Simulation summary

r2SCAN+rVV10 predicts that Sc2KAsS2 [#164] has an energy of formation of -1.9 eV per atom.

r2SCAN predicts that Ba2SrAl2As2P2 [C2/c] has an energy of formation of -1.2 eV per atom.

r2SCAN gives NiPt3Si4 [P21/m] an energy of formation of -0.6 eV per atom.

r2SCAN predicts that BeGa2Si2O8 [I41/acd] has an energy of formation of -2.6 eV per atom.

r2SCAN+U predicts that nickel dichromate [#205] has an energy of formation of -1.5 eV per atom.

r2SCAN gives Ta5Ti16LiC14O9 [#8] an energy of formation of -1.7 eV per atom.

HSE06 predicts that Mo3Mn2O8 [#186] has an energy of formation of -2.0 eV per atom.

r2SCAN gives titanium dioxide [#12] an energy of formation of -3.3 eV per atom. As measured, TiO2 (phase not stated) has a formation enthalpy of -939.7 kJ/mol (298.15 K).

r2SCAN gives KInB2N2 [P31m] an energy of formation of -0.9 eV per atom.

r2SCAN gives Y3Rb2BO4N2 [#166] an energy of formation of -2.5 eV per atom.

r2SCAN+rVV10 gives GdCe2Rb5S8 [#12] an energy of formation of -1.9 eV per atom.

r2SCAN+rVV10 gives Rb2As2P [Fmmm] an energy of formation of -0.5 eV per atom.